1. amorphous indium gallium zinc oxide with an atomic ratio of In:Ga:Zn = 1:3:6, O atom (bonded to 2 Ga and 1 Zn; 1.77 Å from the defect) at interstitial H (charge +1; as a hydroxyl; nearest metals Zn at 2.3 Å, Zn at 2.4 Å, Zn at 2.5 Å, Ga at 2.8 Å and Zn at 2.8 Å): HSE06 on r2SCAN geometries (remark: such values missed their lab check; a learned potential made the glass) ¹⁷O quadrupole coupling constant (C_Q) -3.26 MHz
2. α-gallium nitride, complex formed by a substitutional Si impurity at the Ga site and a substitutional Sc impurity at the Ga site, charge +1, C1 symmetry: HSE06 at r2SCAN's lattice mean Si–N distance (defect Si to 4 N neighbours) 1.776 Å
3. F-covered monoclinic HfO<sub>2</sub>(-111), 18.3 F atoms/nm², ligand transfer F* + SiBr4 → Br* + SiFBr3, which hands Br to a top Hf atom (originally bonded to 5 F and 3 O), 1.31 nm² cell: RPBE//r2SCAN+rVV10 (remark: not checked against measurements; the starting site has a lower form; the surface is metastable, as it has a lower form) adsorption energy before reaction (negative if bound) 0.37 eV, energy change from the separated reactants to the products as adsorbed, desorption not included 1.86 eV, ΔE<sub>r</sub> between separated reactants and separated products, surface in its lowest-lying structure found 0.19 eV
4. bare (10-10) face of AlN, O atom (bonded to C; one of 2 alike) of intact adsorbed Mo(CO)6, coverage 1.08 per nm²: r2SCAN+rVV10 (remark: a bond of the surface opens) oxygen–carbon bond length 1.14 Å, height along the surface normal, measured from the adsorbate-free slab's topmost heavy atom 5.3 Å
5. the reaction SiFN(CH3)2* → SiN(CH3)2* + F* on Co/Si-terminated CoSi2(110): r2SCAN+rVV10//rev-vdW-DF2 (remark: the same calculation in rev-vdW-DF2 missed its lab check; the surface itself rearranges) forward activation barrier from the adsorbed reactant 0.78 eV
6. monoclinic zirconia in P2<sub>1</sub>/c, complex formed by a substitutional Nb impurity at the Zr site and a substitutional Mg impurity at the Zr site, charge -2, spin 1/2, about C1 symmetry, nucleus: Nb with 7 O at 1.99 to 2.28 Å, part of the defect and with the most spin: DD-PBE0 on HSE06 geometries (remark: transition-metal guests' couplings missed their lab check; the orbital term is left out, and may be large) anisotropic hyperfine constant b of ⁹³Nb (A∥ = a + 2b) 102 MHz
7. tetragonal P42/nmc ZrO<sub>2</sub> with Ge and Sn substituting 3.12% and 3.12% of the cations, respectively, stress-free, one quasi-random Zr30GeSnO64 cell: DFT (LDA) (remark: not checked against measurements) computed band-gap energy (counting any defect levels) 3.88 eV
8. Ni<sub>2</sub>Si (dinickel silicide) in Pnma, substitutional Sc impurity at the Ni site, the lowest of the inequivalent sites, rich limits set by the pure elements or spontaneous vacancies, ignoring other compounds: RPBE on r2SCAN geometries (remark: not checked against measurements) heat of solution of bulk scandium at the Ni-rich limit 0.37 eV, heat of solution of bulk scandium at the Si-rich limit -0.40 eV
9. amorphous InZnO_x (In/Zn = 1/2), O atom (neighbours Zn at 1.94 Å (which has 3 O), Zn at 2.03 Å (4 O), In at 2.19 Å (6 O), In at 2.28 Å (6 O); 2.77 Å from the defect) at an O vacancy holding one H (charge -1; as H on metal; the missing O was bonded to 4 Zn; nearest metals Zn at 1.8 Å, Zn at 1.8 Å, Zn at 2.0 Å, Zn at 2.1 Å and Zn at 2.9 Å): DFT (r2SCAN) (remark: not checked against measurements; a learned potential made the glass; it may ionize in a larger cell; metals trap two of the electrons, and in HSE06 such forms are almost never as stable as charge +1; without the cell's charged background, about 0.2 eV higher per unit of positive charge; with the core hole its sign may differ) initial-state O 1s core-level binding energy shift relative to the O average in the defect-free film 0.31 eV, O 1s binding energy shift in the initial-state approximation, relative to the same atom without the defect 0.27 eV
10. [TiF<sub>3</sub>(OH)<sub>2</sub>]2- in aqueous media, trigonal bipyramidal, doublet: ωB97M-V/SMD//B3LYP-D4 with 12 explicit outer waters summed IAO partial charge of the outer waters -0.56 e
11. a-InGaZnO<sub>4</sub> with 6.9 surface OH sites per nm², band of the twist of SiH2 bonded to two O (one mode per cell) at the reacting site after the step O-SiH2(NHtBu)* + H2O → O-SiH2(OH)* + tBuNH2 (earlier: SiH2(NHtBu)2 binds at O-H and loses NHtBu as tBuNH2), 1.2 nm² cell: r2SCAN+rVV10 (remark: not checked against measurements; one small patch, and a learned potential made the glass; the product may have lower forms) IR band intensity per simulation cell (electric field along the surface normal) 0.2 km/mol
12. AlSb (aluminum antimonide) in F-43m, antimony on the aluminum sublattice at the Al-core 90° Shockley partial dislocation, Burgers vector 1/6⟨112⟩, line along ⟨110⟩, glide plane (111), core structure: glide set, with the double-period reconstruction, one defect per 17.5 Å of line: DFT (r2SCAN) (remark: this method missed its lab check in Si) defect–dislocation interaction energy at defect charge q = 0, with attraction counted as positive 0.55 eV
13. bixbyite In2O3 in Ia-3, Se on O's site, net spin 0 μB at charge +2 and 1 μB at charge +1: hybrid DFT (HSE06) (remark: one charge is never the lowest (negative U)) E(1+/2+) - E<sub>VBM</sub> 2.00 eV, E<sub>CBM</sub> - E(1+/2+) 0.60 eV
14. c-silicon, complex formed by a Sb substitutional and a C substitutional, net spin 1 μB at charge 0 and 0 μB at charge -1: DFT (r2SCAN) (remark: one charge would lose its carrier to a band; such values missed their lab check) ΔE<sub>rel</sub> at q = 0, initial geometry q = -1 0.16 eV, Huang–Rhys factor S for relaxation in charge state 0 from the geometry of charge state -1 6.8, ħΩ (charge 0, 0/-1 configuration coordinate) 23 meV, ħΩ (charge -1, 0/-1 configuration coordinate) 24 meV, free-to-bound emission linewidth at 0 K (hole capture in charge state -1) 0.15 eV
15. amorphous In-Ga oxide (In:Ga = 1:2), Ga atom (bonded to 4 O at 1.82 to 1.92 Å) (the higher in coupling of 2 such), defect-free, quenched sample 6: HSE06 on r2SCAN geometries (remark: such values missed their lab check; a learned potential made the glass) NQCC C_Q for Ga-71 22.9 MHz
16. alpha-Al2O3 in R-3c, C on Al's site next to Zr on Al's site, charge +1, spin 1/2, about C3 symmetry, nucleus: Al with 6 O at 1.77 to 2.21 Å, 3.0 Å from the atom with the most spin, mean of 3 alike: DD-PBE0 on HSE06 geometries (remark: this charge is never the stable one; the sign means little, as η is near 1) ²⁷Al nuclear quadrupole coupling constant (NQCC) -7.28 MHz
17. the reaction SiF* → F* + Si* on Rh(100): rev-vdW-DF2 (remark: not checked against measurements) surface reaction energy ΔE, each adsorbate in its own cell 1.43 eV
18. amorphous In-Ga-Zn oxide (In:Ga:Zn = 1:1:4), Zn atom (bonded to 4 O; to 5 O without the defect; 2.56 Å from the defect) at an O vacancy (charge +2; the missing O was bonded to 1 In, 1 Ga and 2 Zn; nearest metals Zn at 2.6 Å, In at 2.6 Å, Ga at 2.7 Å, Zn at 2.8 Å and Ga at 3.2 Å): HSE06 on r2SCAN geometries (remark: such values missed their lab check; a learned potential made the glass) C_Q(⁶⁷Zn) 29.4 MHz
19. IrAl in Pm-3m, Cr on Al's site: DFT (r2SCAN) (remark: not checked against measurements; the ideal crystal is unstable in this method) solution energy of Cr relative to bulk Cr and bulk Al 1.60 eV
20. polar o-HfO<sub>2</sub> with 6.25% of the cations replaced by K and 4.69% of the O sites left vacant as compensation, stress-free, one quasi-random Hf30K2O61 cell: DFT (LDA) (remark: the polar phase is strongly distorted) one third of the trace of the static dielectric tensor at fixed strain 22.4, static k value along the long a-axis at fixed strain 20.3, b-axis static k value at fixed strain 22.7, static dielectric tensor component ε<sub>33</sub> at fixed strain, with 3 along the polar axis c 24.3
21. bare h-La<sub>2</sub>O<sub>3</sub>(0001), surface O atom (bonded to 2 La, and to C of the adsorbate; 1.2 Å above the adsorbate-free surface's top heavy atom) beside reacted hexafluorobutadiene (split into 3 × F (on La) and C4F3 (on La and O)), coverage 0.83 per nm²: HSE06 ΔSCF on r2SCAN+rVV10 geometries (remark: its lab check passed, but had no case like this; other products may be lower; a little less sure, as it converged slowly) O 1s binding energy (referenced to the vacuum level of the adsorbate-free surface, calibrated to one measured line) 536.71 eV
22. CH<sub>3</sub>C(O)CHC(CH<sub>2</sub>)O* dissociating to CH<sub>3</sub>CCHC(CH<sub>2</sub>)O* + O* on Al/Cu-terminated θ-CuAl<sub>2</sub>(101): r2SCAN+rVV10//rev-vdW-DF2 (remark: the same calculation in rev-vdW-DF2 missed its lab check) forward activation barrier from the adsorbed reactant 0.48 eV
23. cubic yttrium oxide, complex formed by interstitial H and a substitutional N impurity at the O site, charge -1, spin 1/2, about C1 symmetry, nucleus: Y with 6 O at 2.24 to 2.39 Å, 3.78 Å from the atom with the most spin: r2SCAN on HSE06 geometries (remark: this charge is never the stable one) spin-up minus spin-down electron count in the atom's Voronoi cell 0.139 electrons
24. amorphous GaZnO_x (Ga/Zn = 2/1), O atom (neighbours Ga at 1.89 Å (which has 4 O), Ga at 1.95 Å (5 O), Ga at 1.98 Å (5 O); 3.2 Å from the defect) at an O vacancy holding one H (charge 0; as H on metal; the missing O was bonded to 2 Ga and 1 Zn; nearest metals Zn at 1.7 Å, Ga at 1.8 Å, Ga at 2.2 Å, Zn at 3.8 Å and Zn at 3.8 Å): HSE06 on r2SCAN geometries (remark: not checked against measurements; a learned potential made the glass; the structure isn't a minimum in HSE06; it may ionize in a larger cell; this form is never the stable one in HSE06) ¹⁷O a<sub>iso</sub> -75.8 MHz, ¹⁷O hyperfine coupling A<sub>xx</sub> (smallest-magnitude principal value) -64.5 MHz, principal ¹⁷O HFCC (middle in magnitude) -64.9 MHz, largest-magnitude ¹⁷O A-tensor principal component -98.0 MHz
25. thermal ALD of TiSi2 on Si-terminated C54-TiSi2(111) from Ti(CH3CH(CH3)O)4, then SiH4, then H2, doses: 10 Pa for 2 s then 100 Pa for 10 s then 100 Pa for 10 s, with 5 s purges: a mean-field microkinetic model on rev-vdW-DF2 (worse than guessing on published processes) (remark: this model missed its lab check; the model has no sink for the precursor's carbon, so any that stays limits growth; saturation is unsure, as dense layers rebuild the surface; no growth of TiSi2, with solid SiC favoured; that may be false, as this functional puts deposition too far uphill) net GPC (Si, 100 °C) 0.00 atoms/nm²
26. amorphous InZnO_x (In/Zn = 5/1), In atom (with a share of the trapped electrons; neighbours O at 2.09, 2.10, 2.12 and 2.22 Å; nearest metal In at 2.90 Å; 1.9 Å from the defect) at an O vacancy (charge 0; the missing O was bonded to 4 In; nearest metals In at 1.9 Å, In at 1.9 Å, In at 2.3 Å, In at 2.4 Å and In at 3.8 Å): LAK on r2SCAN geometries (remark: such values missed their lab check, which had only other elements; a learned potential made the glass; it may ionize in a larger cell) C_Q(¹¹⁵In) -76 MHz, EFG asymmetry parameter η 0.77
27. amorphous Ga-Zn oxide (Ga:Zn = 1:5), O atom (bonded to 4 Zn; 2.89 Å from the defect) at an O vacancy (charge +2; the missing O was bonded to 2 Ga and 1 Zn; nearest metals Ga at 2.1 Å, Zn at 2.6 Å, Zn at 3.0 Å, Ga at 3.3 Å and Zn at 3.4 Å): HSE06 on r2SCAN geometries (remark: such values missed their lab check; a learned potential made the glass) ¹⁷O quadrupole coupling constant (C_Q) -3.12 MHz
28. CuAu-I ordered In<sub>0.5</sub>Ga<sub>0.5</sub>As in P-4m2, complex formed by the As vacancy and a substitutional Te impurity at the As site, In and Ga in alternate (001) planes (the real alloy is mostly random), charge +2, atom: Te with 2 Ga at 2.71 to 2.75 Å and 2 In at 2.83 to 2.93 Å, part of the defect: PBEsol ΔSCF on r2SCAN geometries (remark: such values missed their lab check, which had only other elements; one k-point can split like atoms by about 0.3 eV) Te 3d core-level binding energy shift relative to substitutional Te on the As site in charge state +1 0.01 eV
29. amorphous InZnO_x (In/Zn = 1/5), Zn atom (bonded to 4 O; 2.36 Å from the defect) at an O vacancy holding two H (charge +2; as one H on metal and a hydroxyl; the missing O was bonded to 2 In and 2 Zn; nearest metals Zn at 1.9 Å, Zn at 1.9 Å, In at 2.6 Å, In at 2.9 Å and Zn at 3.3 Å): HSE06 on r2SCAN geometries (remark: such values missed their lab check; a learned potential made the glass; the sign means little, as η is near 1) C_Q(⁶⁷Zn) 13.5 MHz
30. amorphous InZnO_x (In/Zn = 1/3), Zn atom (bonded to 5 O; 2.50 Å from the defect) at interstitial H (charge +1; as a hydroxyl; nearest metals Zn at 2.2 Å, Zn at 2.3 Å, Zn at 2.5 Å, Zn at 2.7 Å and Zn at 2.7 Å): LAK on r2SCAN geometries (remark: such values missed their lab check; a learned potential made the glass) C_Q(⁶⁷Zn) 21.8 MHz
31. gaseous SiCl(OH), name: chloro(hydroxo)silicon: binary-encounter-Bethe (BEB) theory on G0W0 levels//ωB97X-D3(BJ) (remark: not checked against measurements) Maxwellian EII rate coefficient at kT_e = 2 eV 2.1e-16 m³/s, Maxwellian EII rate coefficient at kT_e = 3 eV 1.8e-15 m³/s, Maxwellian EII rate coefficient at kT_e = 5 eV 1.2e-14 m³/s, Maxwellian EII rate coefficient at kT_e = 10 eV 6.1e-14 m³/s
32. SiO<sub>2</sub>/Si(001) structure after nitridation, Si dangling bond (backed by three Si) with added OH (charge 0; 0.1 Å into the Si from the interface; nearest its centre are O at 0.4 Å, H at 1.1 Å and Si at 1.3 Å) in a stack: PBEsol on HSE06 geometries (remark: atoms' shifts narrowly missed their lab check; one small model of the interface) initial-state contribution to the defect-induced Si 2p binding-energy shift of an atom 3.4 Å from the defect's center 0.15 eV, initial-state contribution to the defect-induced N 1s binding-energy shift of an atom 3.6 Å from the defect's center 0.00 eV, initial-state contribution to the defect-induced O 1s binding-energy shift of an atom 3.6 Å from the defect's center -0.01 eV, change in O 1s binding energy on introducing the defect (initial-state model, single atom, lower in value of 2 kinds of site 3.8 Å from the defect centre) -0.06 eV, defect-induced ΔE<sub>B</sub>(O 1s) (initial state, one atom 3.8 Å from the defect center, higher of 2 distinct values there) 0.07 eV, mean initial-state Si 2p core-electron binding energy shift (ΔCEBE) induced by the defect on 2 atoms lying 4.0 Å from its centre 0.00 eV